DFT results

Compound  Symmetry  Case  Functional  Remark  Result
Al₂SeSCl₂  Pm, monoclinic  uniaxially strained by +1.2% along [010]  HSE06+D3  -  calculated electronic band gap 4.64 eV
ordered Mg₀.₂₅Cd₀.₂₅Zn₀.₅O  R3m, rhombohedral  uniaxially strained by +2% along [0001]  mBJ  -  calculated electronic band gap 1.89 eV
Gd2BiO2  I4/mmm  -  DFT (PBEsol)  -  formation enthalpy -2.75 eV/atom
ordered In₀.₅Ga₀.₅Te  P3m1, trigonal  -  HSE06+D3  -  bulk modulus 3 GPa
Sr₅LaN₄  C2/m, monoclinic  -0.5% isotropic strain within the (100) plane  vdW-DF-cx  doubtful: the average over energy may be far from the value at the Fermi level itself, and can even change the other way  density of states within about 0.2 eV of the Fermi energy 0.300 states/eV per atom
Ru₆PtNi₂  P3̄m1, trigonal  at p = 1.5 GPa  r2SCAN meta-GGA  -  mean atomic volume 13.2 A^3/atom
GdOH  R3̄m, rhombohedral  +3% isotropic strain within the (0001) plane  DFT (PBEsol)  -  magnetic moment 2.33 μ_B/atom
wurtzite-stannite Cu₂ZnGeSe₄  -  -  vdW-DF2  -  formation enthalpy -0.38 eV/atom